Simulation summary

compound	symmetry	theory	average DOS within approximately ±0.2 eV of the Fermi level [states/eV per atom]
GaBNSb	#26	BEEF-vdW	0.191
TaVNi6	Cmmm	LDA (VWN)	0.552